[DFT-r2SCAN] amorphous InGaZnO4 of low density (4.75 g/cm³), interstitial H (charge -1; with two electrons trapped on metals) (remark: not checked against measurements; a learned potential made the glass; without the cell's charged background, about 0.2 eV higher per unit of positive charge; with the core hole its sign may differ; some sites may ionize in a larger cell; some sites include a lasting rearrangement of the glass; most sites are probably less stable than at charge +1): initial-state O 1s binding-energy shift (averaged over the O other than a hydroxyl's within 4 Å of the defect, relative to the same atoms without it, mean over 32 sites) = -0.12 eV, initial-state O 1s binding-energy shift (averaged over the O other than a hydroxyl's within 4 Å of the defect, relative to the same atoms without it, lowest of 32 sites) = -0.40 eV, initial-state O 1s binding-energy shift (averaged over the O other than a hydroxyl's within 4 Å of the defect, relative to the same atoms without it, highest of 32 sites) = 0.23 eV
[one-shot HSE06 on r2SCAN+rVV10 orbitals and geometries] freestanding (011)-oriented monoclinic HfO2 (P21/c) thin film with a thickness of 8 cation layers, with 1 × (O added as a peroxide) on each face per 37 Å² cell (remark: not checked against measurements; the k-mesh can miss a band edge): ionisation energy (mean of both faces) = 8.02 eV, electron affinity (mean of both faces) = 2.53 eV, calculated band gap (counting any surface states) = 5.5 eV
[r2SCAN+rVV10//rev-vdW-DF2] the reaction CH3CH(CH3)NCH2* → CH3CH(CH3)NCH* + H* on Si-terminated CoSi2(111) (remark: the same calculation in rev-vdW-DF2 missed its lab check): activation barrier from the adsorbed reactant = 0.62 eV, energy of the transition state relative to the gas-phase reactant = -1.16 eV
[DFT-HSE06] 3C-silicon carbide (No. 216), boron dopant on a carbon site, 3C polytype, charge +1, spin 1, about C3v symmetry, nucleus: Si with 4 C at 1.88 to 1.89 Å, 3.64 Å from the atom with the most spin, mean of 3 alike (remark: the ground state is unsure; the isotropic part lacks core polarization): principal ²⁹Si hyperfine value (smallest in size) = 3.63 MHz, principal ²⁹Si hyperfine value (middle in size) = 4.02 MHz, principal ²⁹Si hyperfine value (largest in size) = 4.07 MHz
[transition-state theory on PBE0-D3(BJ)] gas-phase reaction Hf(NMe2)3(NEt2) → Hf(NHEt)(NMe2)3 + C2H4 (remark: not checked against measurements): log10 of the high-pressure rate constant in s⁻¹ (200 °C) = -16.6, log10 of the high-pressure rate constant in s⁻¹ (300 °C) = -11.4, log10 of the high-pressure rate constant in s⁻¹ (400 °C) = -7.7
[PBEsol ΔSCF on HSE06 geometries] non-crystalline Al2O3 layer over a non-crystalline In3GaZn2O8 underlayer, mean line of the regular Ga atoms inside the amorphous In3GaZn2O8 in a stack (remark: one small model of the interface): difference of the Ga 2p binding energy from that of gaseous GaCl3 (the solid's counted from the valence band maximum of amorphous In3GaZn2O8, and the gas's from the vacuum level) = -9.94 eV
[rev-vdW-DF2] COOH on the Al-terminated (001) surface of θ-phase CuAl2: shortest bond from adsorbate O to surface Al = 1.90 Å, shortest bond from adsorbate C to surface Al = 2.04 Å, longest O-C bond length within the adsorbate = 1.33 Å, O-H bond length within the adsorbate = 0.99 Å
[DFT-r2SCAN] HfZrO4 (HZO) (No. 7), hydrogen in an interstitial position, polar orthorhombic phase, Hf and Zr in alternate (001) planes, charge -1: Bader charge of O (one atom 2.6 Å from the defect's centre) = -1.35 e, Bader charge of O (one atom 2.9 Å from the defect's centre) = -1.33 e, Bader charge of Zr (one atom 3.1 Å from the defect's centre) = 2.67 e, Bader charge of Hf (one atom 3.2 Å from the defect's centre) = 2.65 e, Bader charge of O (one atom 3.6 Å from the defect's centre) = -1.32 e, Bader charge of O (one atom 3.7 Å from the defect's centre) = -1.34 e
[PBEsol ΔSCF on r2SCAN+rVV10 geometries] amorphous SiO2 with 4.1 OH per nm², C atom (in C2H5Ga; bonded to 3 H and C) of the adsorbed product of the step O-H* + O-GaEt2* → (O)2GaEt* + C2H6 (earlier: GaEt3 binds at O-H and loses Et as C2H6), coverage 0.69 per nm² (remark: not checked against measurements; one small patch, and a learned potential made the glass; the surface is metastable, as it has a lower form; the product may have lower forms): core-level C 1s binding-energy shift (relative to C bonded to 3 H and C in gaseous GaEt3) = 0.14 eV
[DFT-PBEsol] fcc copper, niobium substitutional (remark: this method missed its lab check): change in formation energy at a hydrostatic volume change of -1.5% = 126 meV, change in formation energy at a hydrostatic volume change of +1.5% = -118 meV, change in formation energy at -2% biaxial strain in the (111) plane = 205 meV, change in formation energy at +2% biaxial strain in the (111) plane = -207 meV, change in formation energy at -1% strain under uniaxial stress along [100] = 10 meV, change in formation energy at +1% strain under uniaxial stress along [100] = -18 meV
[harmonic transition-state theory on r2SCAN+rVV10//rev-vdW-DF2] reaction Mo((CH3)3CN)2(N(CH3)2)2* + O* → Mo(CH3C(CH2)(CH3)N)((CH3)3CN)(N(CH3)2)2* + OH* on Mo(321) (remark: the same calculation in rev-vdW-DF2 missed its lab check on barriers): log10 of the forward rate constant in s⁻¹ (200 °C, per site at unit coverages) = -6.8, log10 of the forward rate constant in s⁻¹ (300 °C, per site at unit coverages) = -3.7, log10 of the forward rate constant in s⁻¹ (400 °C, per site at unit coverages) = -1.5, log10 of the backward rate constant in s⁻¹ (300 °C, per site at unit coverages) = -7.5
[optB88-vdW//r2SCAN+rVV10] bare Ru(0001) surface, reaction [C2H5O]* + HfI4 → I* + [C2H5O]HfI3 at a full inhibitor layer of ethanol (bound by EtOH → C2H5O* + ½ H2; 5.7 per nm²), 1.57 nm² cell (remark: not checked against measurements; the separated products may be too high): reaction energy (from the separated reactants to the separated products) = -0.75 eV
[DFT-r2SCAN] cerium-doped Hf0.25Zr0.75O2 in the polar Pca2_1 phase, Ce on 6.25% of cation sites, stress-free, one quasi-random Zr23Hf7Ce2O64 cell: lattice constant a = 5.296 Å, lattice constant b = 5.089 Å, lattice constant c = 5.116 Å
[LAK on r2SCAN geometries] amorphous In-Ga-Zn oxide (In:Ga:Zn = 10:1:1), In atom (bonded to 6 O; 3.15 Å from the defect) at interstitial H (charge +1; as a hydroxyl; nearest metals In at 2.5 Å, In at 2.7 Å, Zn at 2.7 Å, In at 2.9 Å and In at 3.1 Å) (remark: such values missed their lab check, which had only other elements; a learned potential made the glass; the sign means little, as η is near 1): quadrupole coupling C_Q of ¹¹⁵In = -186 MHz
[rev-vdW-DF2] Al3Ta(110)-Al surface carrying an atomic H adlayer, 1.4 nm² cell (remark: at best metastable in rev-vdW-DF2; lies above a mixture of thinner and denser layers in rev-vdW-DF2): work function (21.5 per nm²) = 4.64 eV, mean Bader charge per adsorbate (21.5 per nm²) = -0.74 e
[RPBE//rev-vdW-DF2] the reaction Ta(NH3)F4* → Ta(NH2)(HF)F3* on N-terminated ε-TaN(10-11) (remark: only an estimate, as no saddle converged): activation barrier from the adsorbed reactant = 2.14 eV
[transition-state theory on HSE06-D3(BJ)//r2SCAN+rVV10] a-Si3N4 slab terminated by NH2 (4.3 nm⁻²) and NH (4.3 nm⁻²), H2 adsorbed on a full inhibitor layer of butanoic acid (bound by nPrCOOH + NH2* → C4H7O2* + NH3; 4.3 per nm²), 1.16 nm² cell (remark: r2SCAN+rVV10 missed its lab check on layers' densities and losses; one patch of a glass that a learned potential made; the slab has a lower form): Arrhenius activation energy of molecular desorption (250 °C) = 0.02 eV, log10 of the rate constant of molecular desorption in s⁻¹ (150 °C) = 12.4, log10 of the rate constant of molecular desorption in s⁻¹ (250 °C) = 12.5, log10 of the rate constant of molecular desorption in s⁻¹ (350 °C) = 12.5, log10 of the rate constant of molecular desorption in s⁻¹ (450 °C) = 12.5
[PBEsol ΔSCF on r2SCAN+rVV10 geometries] bare (010) surface of NiSi (space group Pnma, b < a and b < c), Cl atom (bonded to Si of the surface) of reacted BCl3 (split into BCl2 (on Ni and Si) and Cl (on Si)), coverage 0.89 per nm² (remark: its lab check passed, but had no case like this; the thin slab distorts; the surface is metastable, as it has a lower form; other products may be lower): core-level Cl 2p3/2 binding energy (from the Fermi level, calibrated to one measured line) = 198.49 eV
[PBE0-D3(BJ)/SMD//B3LYP-D4] reaction of the OH⁻ anion with Si(OSiH3)(OH)F–OSiH3 (model compound for SiO2) that cleaves the Si–O linkage in water, 3 further explicit waters, etchant at 1 mol/L, associative path (remark: this method missed its lab check): Gibbs energy of the reactant complex relative to the separated reactants (25 °C) = -28.0 kJ/mol, Gibbs energy of the first transition state relative to the separated reactants (Si-O forms, 25 °C) = 35.4 kJ/mol, Gibbs energy of the intermediate relative to the separated reactants (adduct, 25 °C) = -19.5 kJ/mol, Gibbs energy of the second transition state relative to the separated reactants (Si-O breaks, 25 °C) = 13.8 kJ/mol, Gibbs energy of the product complex relative to the separated reactants (25 °C) = -24.2 kJ/mol
[HSE06 on r2SCAN+rVV10 geometries] antipolar Pbca-HfO2 with 6.25% of the host cations replaced by yttrium and 1.56% of the oxygen sites left vacant to compensate, stress-free, one quasi-random Hf30Y2O63 cell (remark: not checked against measurements): energy relative to the polar Pca21 phase = -8.8 meV per formula unit
[RPBE ΔSCF on r2SCAN+rVV10 geometries] pristine Rh(111), surface Rh atom (bonded to 9 Rh, and to Al of the adsorbate; level with the adsorbate-free surface's top heavy atom) beside intact adsorbed AlHMe2, coverage 1.01 per nm² (remark: its lab check passed, but had no case like this; at best metastable, as a reacted form is lower): core-level Rh 3d5/2 binding energy (from the Fermi level, calibrated to one measured line) = 306.80 eV, core-level Rh 3d5/2 binding-energy shift (relative to the substrate's own line) = -0.42 eV
[scalar-relativistic r2SCAN] isolated neutral Ca–Ga diatomic system, lowest electronic state found: highest occupied orbital energy (0.5 Å apart) = -3.80 eV, highest occupied orbital energy (0.6 Å apart) = -3.04 eV, highest occupied orbital energy (0.7 Å apart) = -3.45 eV, highest occupied orbital energy (0.8 Å apart) = -3.34 eV, highest occupied orbital energy (0.9 Å apart) = -2.93 eV, highest occupied orbital energy (1 Å apart) = -2.47 eV
[PBEsol on r2SCAN+rVV10 geometries] substrate-free HfO2 film with a thickness of 6 cation layers, cut parallel to the (001) plane of the polar Pca21 crystal, polar axis c, 1×2 cell, with 2 × (OH⁻ added on the positive face and H⁺ added on the negative face), doped with 1 Ta for Hf and 1 N for O per 52 Å² cell, dopants in the outermost cation layer at the polarization's negative face (remark: the same calculation in r2SCAN+rVV10 missed its lab check; includes a lasting rearrangement of the host): segregation energy from the film's middle (negative if favorable) = -1.142 eV per Ta
[HSE06 + transition-state theory with r2SCAN prefactors] interstitial H in amorphous In2O3, 180-atom sample no. 6 (remark: a learned potential made the glass; the activation energy is too high, to judge by measurements): activation energy of the defect's diffusivity (charge +1, 100 to 400 °C) = 1.32 eV, log10 of the diffusivity's Arrhenius prefactor in cm²/s (charge +1, 100 to 400 °C) = -1.5